Computed values

- CoPt4Cu7 (space group P2/m): EAM (force field) shear modulus (Hill average) 47.71 GPa, Young's modulus (Hill average) 130.7 GPa, highest zone-centre vibration of the computed cell 264.0 cm⁻¹, energy of mixing from Co5Cu7 and Pt5Cu7 in the Cmmm structure -20.77 meV/atom, Poisson's ratio (Hill average) 0.369, longitudinal speed of sound in a polycrystal 3.973 km/s
- NaCdAs (space group Pnma), (001) surface, 12.0 Å film: SG4 (remark: doubtful: it includes the strain energy of another functional's geometry) surface energy 0.51 J/m²
- InAlS2Se (space group Cmc2_1): r²SCAN+D3(BJ) computed band gap 2.12 eV
- Pd7BiTe2 (space group I4/mmm), (100) surface, 4.3 Å film: HSE06 (remark: doubtful) work function 4.38 eV
- TiVB2 (space group Pm): PBEsol+DMFT computed band gap 0.00 eV
- W2N3 (space group Cm), neutral N vacancy (site 2 of 4), 30-atom cell, W-rich: vdW-DF2 (remark: doubtful: it includes the strain energy of another functional's geometry) formation energy 1.47 eV
- InAl3P2Sb2 (space group Cmm2), neutral Sb on the In site (SbIn), 32-atom cell, from the pure elements: PBEsol formation energy 1.32 eV
- V5Mo3 (space group P4/mmm), (110) surface, 4.3 Å film: PBEsol surface energy 2.94 J/m²
- RuPt2Au (space group R-3m): PBEsol (remark: without LO-TO splitting) highest zone-center phonon frequency 219 cm⁻¹
- RuI3 (space group P63/mcm), Mn substituting for Ru, 1 in 6: rVV10 substitution energy -0.98 eV
- Ta2RuN3 (space group P-62m), (10-10) surface, 17.7 Å film: HSE06 (remark: doubtful: it includes the strain energy of another functional's geometry) surface energy 3.29 J/m²
- Co4Pd (space group P-3m1), (10-11) surface, 8.8 Å film: r²SCAN net magnetic moment 1.58 μB per atom
- Na2CdGeO4 (space group I-4), (100) surface, 5.1 Å film: HSE06 computed smallest direct gap 3.301 eV
- ordered GaTe0.5Se0.5 (space group P6_3mc), freestanding sheet, 2 layers: LDA (remark: doubtful) ionization potential 5.69 eV
- AgAuTe (space group C2/m): HSE06 computed band gap 0.00 eV
- Zr5Al3N (space group P6_3/mcm), P at the N position (PN), 1 in 4: LDA density of states within about 0.4 eV of the Fermi level 0.760 states/eV per atom